Simulation summary

1. aqueous H2O2 etch step on an oxidized Nb nitride surface (cluster NbO(OH)2-NHNbO(OH)2, Nb-N bond broken, O-O bond kept), 3 additional explicit H₂O, etchant at 1 mol L⁻¹, path starting with binding of the new group at the metal center: ωB97M-V/SMD//B3LYP-D4 (remark: this method missed its lab check; the metal has fewer neighbors than in many solids, so may react far more easily than its film; the metal may hold too few waters; ωB97M-V's barriers on metals are below measured ones; forms with a further bridge, which can be much lower, were left out) ΔE‡_elec(gas) contribution to ΔG‡ (25 °C) 31.2 kJ/mol, ΔΔG‡_solv (continuum model, 25 °C) -6.3 kJ/mol, zero-point energy contribution to the Gibbs free energy of activation at 25 °C -15.6 kJ/mol, thermal correction to ΔH‡ at 25 °C (ZPE not included) 1.3 kJ/mol, −TΔS contribution to ΔG‡ at 25 °C -3.1 kJ/mol
2. the aqueous cleavage of the Zr-N bond of ZrF3-NH2 (a cluster model of the oxidised surface of a nitride of Zr) by F⁻, 3 further explicit waters, etchant at 1 mol/L, a path on which the metal first binds the new group: ωB97M-V/SMD//B3LYP-D4 (remark: this method missed its lab check; the metal has fewer neighbors than in many solids, so may react far more easily than its film; the metal may hold too few waters; ωB97M-V's barriers on metals are below measured ones) ΔE‡_elec(gas) contribution to ΔG‡ (25 °C) 69.0 kJ/mol, ΔΔG‡_solv (continuum model, 25 °C) -28.5 kJ/mol, zero-point energy contribution to the Gibbs free energy of activation at 25 °C 2.1 kJ/mol, thermal correction to ΔH‡ at 25 °C (ZPE not included) -3.7 kJ/mol, −TΔS contribution to ΔG‡ at 25 °C 8.8 kJ/mol
3. the aqueous cleavage of the B-N bond of B(NH2)2-NHB(NH2)2 (a cluster model of boron nitride) by F⁻, 3 further explicit waters, etchant at 1 mol/L, associative path: ωB97M-V/SMD//B3LYP-D4 (remark: this method missed its lab check) ΔE‡_elec(gas) contribution to ΔG‡ (25 °C) 169.5 kJ/mol, ΔΔG‡_solv (continuum model, 25 °C) -117.1 kJ/mol, zero-point energy contribution to the Gibbs free energy of activation at 25 °C 8.8 kJ/mol, thermal correction to ΔH‡ at 25 °C (ZPE not included) -4.9 kJ/mol, −TΔS contribution to ΔG‡ at 25 °C 63.9 kJ/mol
4. reaction of the HF2⁻ anion with Si(GeH3)(OH)2–GeH3 (model compound for SiGe) that cleaves the Si–Ge linkage in water, 2 additional explicit H₂O, etchant at 1 mol L⁻¹, associative reaction path: ωB97M-V/SMD//B3LYP-D4 (remark: this method missed its lab check; ωB97M-V's barriers for Ge and SiGe are far above those from measured etch rates) ΔE‡_elec(gas) contribution to ΔG‡ (25 °C) -83.1 kJ/mol, ΔΔG‡_solv (continuum model, 25 °C) 70.6 kJ/mol, zero-point energy contribution to the Gibbs free energy of activation at 25 °C 8.0 kJ/mol, thermal correction to ΔH‡ at 25 °C (ZPE not included) -0.1 kJ/mol, −TΔS contribution to ΔG‡ at 25 °C 51.2 kJ/mol
5. Ge-Ge bond oxidation of GeH(GeH3)2-GeH3 (germanium cluster model) by H2O2 with F⁻ in aqueous solution, microsolvated by 3 additional waters, 1 M etchant with its components preassociated, oxidation in a single step: ωB97M-V/SMD//B3LYP-D4 (remark: this method missed its lab check; ωB97M-V's barriers for Ge and SiGe are far above those from measured etch rates) ΔE‡_elec(gas) contribution to ΔG‡ (25 °C) 47.6 kJ/mol, ΔΔG‡_solv (continuum model, 25 °C) 66.1 kJ/mol, zero-point energy contribution to the Gibbs free energy of activation at 25 °C -4.0 kJ/mol, thermal correction to ΔH‡ at 25 °C (ZPE not included) 0.6 kJ/mol, −TΔS contribution to ΔG‡ at 25 °C 53.7 kJ/mol
6. the aqueous oxidation of the Ge-H bond of Ge(GeH3)3-H (a cluster model of germanium) by H2SO5, 3 further explicit waters, etchant at 1 mol/L, its parts already together, one-step oxidation: ωB97M-V/SMD//B3LYP-D4 (remark: this method missed its lab check; B3LYP-D4 and ωB97M-V disagree, so the saddle may be misplaced; probably too high, as this functional overestimates saddles with a long O-O bond; ωB97M-V's barriers for Ge and SiGe are far above those from measured etch rates) ΔE‡_elec(gas) contribution to ΔG‡ (25 °C) 84.3 kJ/mol, ΔΔG‡_solv (continuum model, 25 °C) -14.1 kJ/mol, zero-point energy contribution to the Gibbs free energy of activation at 25 °C -6.6 kJ/mol, thermal correction to ΔH‡ at 25 °C (ZPE not included) 3.1 kJ/mol, −TΔS contribution to ΔG‡ at 25 °C 48.3 kJ/mol
7. Ge-Se hydrolysis step in acidic wet etching of GeSe (modeled by the GeH2(OH)-SeGeH3 cluster) with aqueous H3O⁺, 3 additional explicit H₂O, etchant at 1 mol L⁻¹, associative reaction path: ωB97M-V/SMD//B3LYP-D4 (remark: this method missed its lab check; probably too high, as the hydronium must stay beside the bond) ΔE‡_elec(gas) contribution to ΔG‡ (25 °C) 34.0 kJ/mol, ΔΔG‡_solv (continuum model, 25 °C) 2.5 kJ/mol, zero-point energy contribution to the Gibbs free energy of activation at 25 °C 3.6 kJ/mol, thermal correction to ΔH‡ at 25 °C (ZPE not included) -3.5 kJ/mol, −TΔS contribution to ΔG‡ at 25 °C 63.1 kJ/mol
8. aqueous-phase Zn–O bond scission by H2SO4 in the Zn(OH)(H2O)2–OZn(OH)(H2O)2 cluster model of In-, Ga-, Zn- or Sn-based oxides (IGZO, ITO, etc.), pathway with the new ligand coordinating to the metal first, 3 additional explicit waters, preformed etchant complex at 1 mol/L: ωB97M-V/SMD//B3LYP-D4 (remark: this method missed its lab check; the metal has fewer neighbors than in many solids, so may react far more easily than its film; the metal may hold too few waters; ωB97M-V's barriers on metals are below measured ones; forms with a further bridge, which can be much lower, were left out) ΔE‡_elec(gas) contribution to ΔG‡ (25 °C) -22.5 kJ/mol, ΔΔG‡_solv (continuum model, 25 °C) 47.3 kJ/mol, zero-point energy contribution to the Gibbs free energy of activation at 25 °C 1.2 kJ/mol, thermal correction to ΔH‡ at 25 °C (ZPE not included) -6.3 kJ/mol, −TΔS contribution to ΔG‡ at 25 °C 13.1 kJ/mol
9. H2O2 cleavage of the Al-N bond in Al(NH2)2(NH3)-NHAl(NH2)2(NH3), a cluster model of AlN, in aqueous solution, with the O-O bond of H2O2 left intact, 3 additional explicit H₂O, etchant at 1 mol L⁻¹, path starting with binding of the new group at the metal center: ωB97M-V/SMD//B3LYP-D4 (remark: this method missed its lab check; the metal has fewer neighbors than in many solids, so may react far more easily than its film; the metal may hold too few waters; ωB97M-V's barriers on metals are below measured ones; forms with a further bridge, which can be much lower, were left out) ΔE‡_elec(gas) contribution to ΔG‡ (25 °C) 47.9 kJ/mol, ΔΔG‡_solv (continuum model, 25 °C) 24.0 kJ/mol, zero-point energy contribution to the Gibbs free energy of activation at 25 °C -14.5 kJ/mol, thermal correction to ΔH‡ at 25 °C (ZPE not included) 2.3 kJ/mol, −TΔS contribution to ΔG‡ at 25 °C -6.6 kJ/mol
10. aqueous-phase oxidation of SiH-Si at its Si-Si bond (corner site, H-passivated Si10 cluster, (111) model) by H2O2 with NH3, 3 extra waters included explicitly, relative to the preassociated etchant at 1 M, multistep oxidation path: ωB97M-V/SMD//B3LYP-D4 (remark: this method missed its lab check) ΔE‡_elec(gas) contribution to ΔG‡ (25 °C) 21.1 kJ/mol, ΔΔG‡_solv (continuum model, 25 °C) -7.2 kJ/mol, zero-point energy contribution to the Gibbs free energy of activation at 25 °C 4.6 kJ/mol, thermal correction to ΔH‡ at 25 °C (ZPE not included) 1.4 kJ/mol, −TΔS contribution to ΔG‡ at 25 °C 55.0 kJ/mol
11. the aqueous cleavage of the Si-Br bond of SiH3-Br by HF2⁻, 3 further explicit waters, etchant at 1 mol/L, associative path: ωB97M-V/SMD//B3LYP-D4 (remark: this method missed its lab check; rough, as its top isn't a saddle) ΔE‡_elec(gas) contribution to ΔG‡ (25 °C) -57.2 kJ/mol, ΔΔG‡_solv (continuum model, 25 °C) 39.5 kJ/mol, zero-point energy contribution to the Gibbs free energy of activation at 25 °C 2.2 kJ/mol
12. reaction of the NH2O⁻ anion with GeH(SiH3)2–SiH3 (model compound for SiGe) that cleaves the Ge–Si linkage in water, direct mechanism with no adduct intermediate, 3 additional explicit waters, etchant concentration 1 mol/L: ωB97M-V/SMD//B3LYP-D4 (remark: this method missed its lab check; ωB97M-V's barriers for Ge and SiGe are far above those from measured etch rates) ΔE‡_elec(gas) contribution to ΔG‡ (25 °C) 35.9 kJ/mol, ΔΔG‡_solv (continuum model, 25 °C) 52.2 kJ/mol, zero-point energy contribution to the Gibbs free energy of activation at 25 °C -7.7 kJ/mol, thermal correction to ΔH‡ at 25 °C (ZPE not included) 1.8 kJ/mol, −TΔS contribution to ΔG‡ at 25 °C 50.3 kJ/mol
13. the aqueous cleavage of the Si-O bond of Si(NH2)3-OSiH3 (a cluster model of silicon oxynitride) by H3PO4 with H3O⁺, 3 further explicit waters, etchant at 1 mol/L, its parts already together, associative path: ωB97M-V/SMD//B3LYP-D4 (remark: this method missed its lab check; probably overstates the barrier, as another protonated group would leave first) ΔE‡_elec(gas) contribution to ΔG‡ (25 °C) 137.1 kJ/mol, ΔΔG‡_solv (continuum model, 25 °C) -60.6 kJ/mol, zero-point energy contribution to the Gibbs free energy of activation at 25 °C -2.3 kJ/mol, thermal correction to ΔH‡ at 25 °C (ZPE not included) -2.7 kJ/mol, −TΔS contribution to ΔG‡ at 25 °C 5.1 kJ/mol
14. aqueous oxidation of the Si-Si bond of SiF-Si at a corner of a ten-atom cage cut from silicon and capped with H, as on a (111) face (a cluster model of silicon) by H2O2 with F⁻, 3 extra waters included explicitly, relative to the preassociated etchant at 1 M, multistep oxidation path: ωB97M-V/SMD//B3LYP-D4 (remark: this method missed its lab check) ΔE‡_elec(gas) contribution to ΔG‡ (25 °C) -27.5 kJ/mol, ΔΔG‡_solv (continuum model, 25 °C) 54.7 kJ/mol, zero-point energy contribution to the Gibbs free energy of activation at 25 °C -8.0 kJ/mol, thermal correction to ΔH‡ at 25 °C (ZPE not included) 1.3 kJ/mol, −TΔS contribution to ΔG‡ at 25 °C 51.8 kJ/mol
15. Hf-O bond scission by aqueous HF2⁻ in Hf(OSiH3)2(OH)-OSiH3 (a model cluster for Hf silicate), 3 additional explicit H₂O, etchant at 1 mol L⁻¹, path starting with binding of the new group at the metal center: ωB97M-V/SMD//B3LYP-D4 (remark: this method missed its lab check; the metal has fewer neighbors than in many solids, so may react far more easily than its film; the metal may hold too few waters; ωB97M-V's barriers on metals are below measured ones; forms with a further bridge, which can be much lower, were left out) ΔE‡_elec(gas) contribution to ΔG‡ (25 °C) 46.6 kJ/mol, ΔΔG‡_solv (continuum model, 25 °C) 23.1 kJ/mol, zero-point energy contribution to the Gibbs free energy of activation at 25 °C -5.6 kJ/mol, thermal correction to ΔH‡ at 25 °C (ZPE not included) -0.3 kJ/mol, −TΔS contribution to ΔG‡ at 25 °C 0.2 kJ/mol
16. aqueous-phase Si–N bond breaking by H3PO4 in silicon nitride modeled by the Si(NH2)3-NH2 cluster, 4 additional explicit H₂O, etchant at 1 mol L⁻¹, associative reaction path: ωB97M-V/SMD//B3LYP-D4 (remark: this method missed its lab check; ωB97M-V's Si-N barriers are far below those from measured etch rates) ΔE‡_elec(gas) contribution to ΔG‡ (25 °C) 52.5 kJ/mol, ΔΔG‡_solv (continuum model, 25 °C) 9.9 kJ/mol, zero-point energy contribution to the Gibbs free energy of activation at 25 °C -10.1 kJ/mol, thermal correction to ΔH‡ at 25 °C (ZPE not included) 2.3 kJ/mol, −TΔS contribution to ΔG‡ at 25 °C -4.9 kJ/mol
17. germanium–germanium bond cleavage of Ge(OH)3–GeH3 by HF with H3O⁺ in water, modelling germanium, explicit solvation by 3 extra waters, 1 molar etchant in preassociated form, associative channel: ωB97M-V/SMD//B3LYP-D4 (remark: this method missed its lab check; ωB97M-V's barriers for Ge and SiGe are far above those from measured etch rates) ΔE‡_elec(gas) contribution to ΔG‡ (25 °C) 127.0 kJ/mol, ΔΔG‡_solv (continuum model, 25 °C) -27.9 kJ/mol, zero-point energy contribution to the Gibbs free energy of activation at 25 °C 17.5 kJ/mol, thermal correction to ΔH‡ at 25 °C (ZPE not included) -3.7 kJ/mol, −TΔS contribution to ΔG‡ at 25 °C 62.9 kJ/mol
18. aqueous-phase acidic hydrolysis of the silicon–nitrogen bond by H3O⁺ in silicon nitride modeled as the Si(NHSiH3)(NH2)2-NH2 cluster, 3 additional explicit H₂O, etchant at 1 mol L⁻¹, associative reaction path: ωB97M-V/SMD//B3LYP-D4 (remark: this method missed its lab check; ωB97M-V's Si-N barriers are far below those from measured etch rates) ΔE‡_elec(gas) contribution to ΔG‡ (25 °C) -31.9 kJ/mol, ΔΔG‡_solv (continuum model, 25 °C) 63.1 kJ/mol, thermal correction to ΔH‡ at 25 °C (ZPE not included) -6.3 kJ/mol, −TΔS contribution to ΔG‡ at 25 °C 15.1 kJ/mol
19. Si–O scission in Si(OH)F2-OH(aq) by HF + H3O⁺, explicit solvation by 3 extra waters, 1 molar etchant in preassociated form, associative channel: ωB97M-V/SMD//B3LYP-D4 (remark: this method missed its lab check) ΔE‡_elec(gas) contribution to ΔG‡ (25 °C) 13.7 kJ/mol, ΔΔG‡_solv (continuum model, 25 °C) -35.4 kJ/mol
20. aqueous-phase Si–Si bond scission in the Si(SiH3)3-SiH3 cluster model of Si through acid hydrolysis by H3O⁺, 3 additional explicit water molecules, 1 M etchant, dissociative pathway: ωB97M-V/SMD//B3LYP-D4 (remark: this method missed its lab check; probably too high, as the hydronium must stay beside the bond) ΔE‡_elec(gas) contribution to ΔG‡ (25 °C) 116.0 kJ/mol, ΔΔG‡_solv (continuum model, 25 °C) 48.1 kJ/mol, zero-point energy contribution to the Gibbs free energy of activation at 25 °C -4.4 kJ/mol, thermal correction to ΔH‡ at 25 °C (ZPE not included) 0.0 kJ/mol, −TΔS contribution to ΔG‡ at 25 °C 52.7 kJ/mol
21. rupture of the B–O bond of B(OH)2-OSi(OH)3 (a molecular model of borosilicate glass) by the HF2⁻ anion in water, 6 additional explicit H₂O, etchant at 1 mol L⁻¹, associative reaction path: ωB97M-V/SMD//B3LYP-D4 (remark: this method missed its lab check) ΔE‡_elec(gas) contribution to ΔG‡ (25 °C) -62.5 kJ/mol, ΔΔG‡_solv (continuum model, 25 °C) 27.9 kJ/mol, zero-point energy contribution to the Gibbs free energy of activation at 25 °C 11.2 kJ/mol, thermal correction to ΔH‡ at 25 °C (ZPE not included) -2.2 kJ/mol, −TΔS contribution to ΔG‡ at 25 °C 59.1 kJ/mol
22. NH3-mediated aqueous hydrolysis of the Si-O linkage of the cluster Si(OH)3-OPO(OH)2 (phosphosilicate glass model), 3 additional explicit H₂O, etchant at 1 mol L⁻¹, associative reaction path: ωB97M-V/SMD//B3LYP-D4 (remark: this method missed its lab check) ΔE‡_elec(gas) contribution to ΔG‡ (25 °C) 8.8 kJ/mol, ΔΔG‡_solv (continuum model, 25 °C) 42.9 kJ/mol, zero-point energy contribution to the Gibbs free energy of activation at 25 °C -6.5 kJ/mol, thermal correction to ΔH‡ at 25 °C (ZPE not included) -4.0 kJ/mol, −TΔS contribution to ΔG‡ at 25 °C 9.2 kJ/mol
23. the aqueous cleavage of the Si-P bond of SiF3-PH2 (a cluster model of phosphorus-doped silicon) by F⁻, 3 further explicit waters, etchant at 1 mol/L, associative path: ωB97M-V/SMD//B3LYP-D4 (remark: this method missed its lab check) ΔE‡_elec(gas) contribution to ΔG‡ (25 °C) 164.1 kJ/mol, ΔΔG‡_solv (continuum model, 25 °C) -106.4 kJ/mol, zero-point energy contribution to the Gibbs free energy of activation at 25 °C -8.1 kJ/mol, thermal correction to ΔH‡ at 25 °C (ZPE not included) -7.8 kJ/mol, −TΔS contribution to ΔG‡ at 25 °C 17.4 kJ/mol
24. aqueous oxidation of the Si-Si bond of Si(NH2)3-SiH3 (a cluster model of silicon-rich nitride) by H2O2, 3 additional explicit water molecules, 1 M etchant, stepwise oxidation: ωB97M-V/SMD//B3LYP-D4 (remark: this method missed its lab check) ΔE‡_elec(gas) contribution to ΔG‡ (25 °C) -33.0 kJ/mol, ΔΔG‡_solv (continuum model, 25 °C) 16.9 kJ/mol, zero-point energy contribution to the Gibbs free energy of activation at 25 °C 10.3 kJ/mol, thermal correction to ΔH‡ at 25 °C (ZPE not included) -1.8 kJ/mol, −TΔS contribution to ΔG‡ at 25 °C 55.8 kJ/mol